Calculations on Sr2BiFeO6 (P2_1/c) with r2SCAN+U yield a slope of Eg versus pressure of 7.1 meV/GPa, a calculated band gap volume deformation potential of -1.03 eV, a calculated direct-gap volume deformation potential aV of -3.10 eV, a logarithmic derivative of the magnetic moment with respect to volume of 0.02 and an incompressibility K of 146 GPa. Calculations on TiH2Br3 (P6_3/mmc) with r2SCAN+U+rVV10 yield an atomic volume of 24 A^3/atom.